DFT results

| crystal | symmetry | lab value | method | result |
|---|---|---|---|---|
| RbWO3 | Pm-3m | - | GGA-PBEsol | ρ_calc 8.52 g/cm³; energy relative to competing phases 33 meV/atom; DOS at the Fermi level 0.20 per eV per atom |
| Mn5Ge2 | Ibam, orthorhombic | - | r²SCAN | ρ_calc 6.84 g/cm³; energy relative to competing phases -2 meV/atom; cohesive energy (E_coh) 3.58 eV/atom; DOS at the Fermi level 0.62 per eV per atom |
| NbIr3Ga2 | C2/m, monoclinic | - | GGA-PBEsol | ρ_calc 15.13 g/cm³; energy relative to competing phases 138 meV/atom; DOS at the Fermi level 0.34 per eV per atom |
| Sr6Ca2As2Te5 | R-3m, rhombohedral | - | r2SCAN+rVV10 | ρ_calc 4.43 g/cm³; energy relative to competing phases 1 meV/atom; cohesive energy (E_coh) 4.14 eV/atom |
| Er5Pd2Au | Cmcm | - | r²SCAN | ρ_calc 10.99 g/cm³; energy relative to competing phases 52 meV/atom; DOS at the Fermi level 0.76 per eV per atom |
| HfSi2N4 | R-3m, rhombohedral | - | r²SCAN | ρ_calc 5.88 g/cm³; cohesive energy (E_coh) 6.23 eV/atom |
| ZrTiAl6 | P4/mmm, tetragonal | - | r²SCAN | ρ_calc 3.77 g/cm³; energy relative to competing phases 27 meV/atom; cohesive energy (E_coh) 4.45 eV/atom; DOS at the Fermi level 0.36 per eV per atom |
| K5Mo4SbO16 | P-1 | - | r²SCAN | ρ_calc 3.68 g/cm³; energy relative to competing phases 4 meV/atom; cohesive energy (E_coh) 5.05 eV/atom |
| Na2IrN | P3121, trigonal | - | r²SCAN | ρ_calc 5.97 g/cm³; cohesive energy (E_coh) 3.67 eV/atom |
| Sc3Hf2TiC4 | P-3m1, trigonal | - | r²SCAN | ρ_calc 6.53 g/cm³; energy relative to competing phases 29 meV/atom; cohesive energy (E_coh) 6.79 eV/atom; DOS at the Fermi level 0.34 per eV per atom |
| CdSiI2F4 | I-4 | - | r²SCAN | ρ_calc 3.43 g/cm³; energy relative to competing phases 18 meV/atom; cohesive energy (E_coh) 3.81 eV/atom |
| KNH2 | P21/m | density = 1.64 g/cm³ (298 K) | r²SCAN | ρ_calc 1.75 g/cm³; energy relative to competing phases -101 meV/atom; cohesive energy (E_coh) 3.00 eV/atom |